Calculated properties

hexagonal ordered NaSe0.5S0.5 (No. 186) (+1.6% biaxial strain in the (10-10) plane) was studied in GGA-PBEsol, where its atomic volume equals 23.6 Å³ per atom.
hexagonal ordered Hf0.5Zr0.5 (No. 187) (+2% biaxial strain in the (0001) plane) was studied in r2SCAN meta-GGA, where its atomic volume equals 23.5 Å³ per atom.